IrCu8 (I4/mmm), +0.75% uniaxial strain along [110] by PET-MAD-S 1.6 (machine-learned potential) → mean atomic volume 12 A^3/atom